DFT results

When the reaction HBr* → Br* + H* on Mo/N-terminated β-Mo2N(001) is calculated with rev-vdW-DF2 (remark: the saddle is mainly another motion than the bond's breaking), the bromine-hydrogen distance in the activated complex (bond being broken) is 1.47 angstrom, the TS imaginary mode frequency with a frozen slab (absolute value) is 55 cm^-1, the net QTAIM charge on the adsorbate in the transition state is -0.03 e and the zero-point energy correction to the forward activation energy is -0.03 eV.
We ran rev-vdW-DF2 on the reaction HBr* → Br* + H* on Al/Sc-terminated Al3Sc(111) (remark: the saddle is mainly another motion than the bond's breaking) and found that its bromine-hydrogen distance in the activated complex (bond being broken) is 1.45 angstrom, its TS imaginary mode frequency with a frozen slab (absolute value) is 278 cm^-1 and its net QTAIM charge on the adsorbate in the transition state is -0.04 e.
When the reaction HBr* → Br* + H* on Si/Ti-terminated C54-TiSi2(131) (axes a < b < c) is calculated with rev-vdW-DF2 (remark: the saddle is mainly another motion than the bond's breaking), the bromine-hydrogen distance in the activated complex (bond being broken) is 1.47 angstrom, the TS imaginary mode frequency with a frozen slab (absolute value) is 289 cm^-1, the net QTAIM charge on the adsorbate in the transition state is -0.07 e and the zero-point energy correction to the forward activation energy is -0.03 eV.